DFT results

- ScAl₂Ru₃ in P3̄m1, trigonal: DFT (PBE) ħω_p,c 3.829 eV, ⟨ρλ⟩ (orientational average) 10.50 10⁻¹⁶ Ω m², in-plane ρλ product 9.274 10⁻¹⁶ Ω m², ρλ product along [001] 14.26 10⁻¹⁶ Ω m², mixing energy relative to ScRu and AlRu in the Pm3̄m structure 7.628 meV atom⁻¹, νH 0.311